[HSE06 on r2SCAN+rVV10 geometries] layered hexagonal (held flat) GaN with Ca on 12.5% of the cation sites and Ge on 12.5% of the cation sites, stress-free, one quasi-random Ga36Ca6Ge6N48 cell (remark: not checked against measurements): E_VBM − E_VBM(wurtzite), aligned at the anions = 0.04 eV, LUMO level relative to the wurtzite phase's LUMO, aligned at the anions = -0.01 eV
[HSE06 on r2SCAN+rVV10 geometries] layered hexagonal (held flat) AlN with Be on 4.17% of the cation sites and Ti on 4.17% of the cation sites, stress-free, one quasi-random Al44Be2Ti2N48 cell (remark: not checked against measurements): E_VBM − E_VBM(wurtzite), aligned at the anions = 1.16 eV, LUMO level relative to the wurtzite phase's LUMO, aligned at the anions = -0.17 eV
[HSE06 on r2SCAN+rVV10 geometries] hexagonal Al0.67Sc0.33N (layered, basal planes fixed flat) with site occupancies of 4.17% Si (cation) and 4.17% C (anion), stress-free, one quasi-random Al30Sc16Si2C2N46 cell (remark: not checked against measurements): E_VBM − E_VBM(wurtzite), aligned at the anions = 0.85 eV, LUMO level relative to the wurtzite phase's LUMO, aligned at the anions = -0.34 eV
[HSE06 on r2SCAN+rVV10 geometries] ZB ZnS containing 50% cadmium (cation basis), stress-free, one quasi-random Zn24Cd24S48 cell (remark: not checked against measurements): E_VBM − E_VBM(wurtzite), aligned at the anions = -0.02 eV, LUMO level relative to the wurtzite phase's LUMO, aligned at the anions = -0.07 eV
[HSE06 on r2SCAN+rVV10 geometries] rocksalt-structured AlN with 25% of its cation sites taken by Mg and 25% by Hf, stress-free, one quasi-random Al24Mg12Hf12N48 cell (remark: not checked against measurements): E_VBM − E_VBM(wurtzite), aligned at the anions = 0.50 eV, LUMO level relative to the wurtzite phase's LUMO, aligned at the anions = -0.82 eV
[HSE06 on r2SCAN+rVV10 geometries] (Mg, Ge) co-doped layered hexagonal GaN with 4.17% Mg and 4.17% Ge on the cation sites, layers held flat, stress-free, one quasi-random Ga44Mg2Ge2N48 cell (remark: not checked against measurements): E_VBM − E_VBM(wurtzite), aligned at the anions = 0.49 eV, LUMO level relative to the wurtzite phase's LUMO, aligned at the anions = -0.04 eV
[HSE06 on r2SCAN+rVV10 geometries] rock salt Al0.67Sc0.33N with Si on 2.08% of the cation sites and C on 2.08% of the anion sites, stress-free, one quasi-random Al31Sc16SiCN47 cell (remark: not checked against measurements): E_VBM − E_VBM(wurtzite), aligned at the anions = 0.47 eV, LUMO level relative to the wurtzite phase's LUMO, aligned at the anions = -0.77 eV
[HSE06 on r2SCAN+rVV10 geometries] zinc blende AlN with Mg on 12.5% of the cation sites and Zr on 12.5% of the cation sites, stress-free, one quasi-random Al36Mg6Zr6N48 cell (remark: not checked against measurements): E_VBM − E_VBM(wurtzite), aligned at the anions = -0.27 eV, LUMO level relative to the wurtzite phase's LUMO, aligned at the anions = -0.55 eV
[HSE06 on r2SCAN+rVV10 geometries] rock salt Al0.67Sc0.33N with Zn on 2.08% of the cation sites and Hf on 2.08% of the cation sites, stress-free, one quasi-random Al30Sc16HfZnN48 cell (remark: not checked against measurements): E_VBM − E_VBM(wurtzite), aligned at the anions = 0.81 eV, LUMO level relative to the wurtzite phase's LUMO, aligned at the anions = -1.08 eV
[HSE06 on r2SCAN+rVV10 geometries] rock salt AlN with Be on 8.33% of the cation sites and Ti on 8.33% of the cation sites, stress-free, one quasi-random Al40Be4Ti4N48 cell (remark: not checked against measurements): E_VBM − E_VBM(wurtzite), aligned at the anions = 0.64 eV, LUMO level relative to the wurtzite phase's LUMO, aligned at the anions = -0.11 eV
[HSE06 on r2SCAN+rVV10 geometries] (Be, Hf) co-doped layered hexagonal GaN with 16.7% Be and 16.7% Hf on the cation sites, layers held flat, stress-free, one quasi-random Ga32Be8Hf8N48 cell (remark: not checked against measurements): E_VBM − E_VBM(wurtzite), aligned at the anions = 0.92 eV, LUMO level relative to the wurtzite phase's LUMO, aligned at the anions = 0.01 eV
[HSE06 on r2SCAN+rVV10 geometries] layered hexagonal phase of ZnS with a cadmium cation fraction of 41.7%, constrained to stay flat, stress-free, one quasi-random Zn28Cd20S48 cell (remark: not checked against measurements): E_VBM − E_VBM(wurtzite), aligned at the anions = -0.08 eV, LUMO level relative to the wurtzite phase's LUMO, aligned at the anions = -0.35 eV
[HSE06 on r2SCAN+rVV10 geometries] layered hexagonal (held flat) AlN with Ca on 8.33% of the cation sites and Sn on 8.33% of the cation sites, stress-free, one quasi-random Al40Ca4Sn4N48 cell (remark: not checked against measurements): E_VBM − E_VBM(wurtzite), aligned at the anions = 0.58 eV, LUMO level relative to the wurtzite phase's LUMO, aligned at the anions = 0.45 eV
[HSE06 on r2SCAN+rVV10 geometries] hexagonal Al0.67Sc0.33N (layered, basal planes fixed flat) with site occupancies of 8.33% Zn (cation) and 8.33% O (anion), stress-free, one quasi-random Al28Sc16Zn4N44O4 cell (remark: not checked against measurements): E_VBM − E_VBM(wurtzite), aligned at the anions = 0.97 eV, LUMO level relative to the wurtzite phase's LUMO, aligned at the anions = -0.38 eV
[HSE06 on r2SCAN+rVV10 geometries] zinc blende Zn0.67Mg0.33O with Sc on 8.33% of the cation sites and compensating vacancies on 4.17% of the cation sites, stress-free, one quasi-random Zn26Mg16Sc4O48 cell (remark: not checked against measurements): E_VBM − E_VBM(wurtzite), aligned at the anions = 0.15 eV, LUMO level relative to the wurtzite phase's LUMO, aligned at the anions = -0.12 eV
[HSE06 on r2SCAN+rVV10 geometries] (Li, Ta) co-doped layered hexagonal GaN with 12.5% Li and 12.5% Ta on the cation sites, layers held flat, stress-free, one quasi-random Ga36Li6Ta6N48 cell (remark: not checked against measurements): E_VBM − E_VBM(wurtzite), aligned at the anions = 0.25 eV, LUMO level relative to the wurtzite phase's LUMO, aligned at the anions = 0.34 eV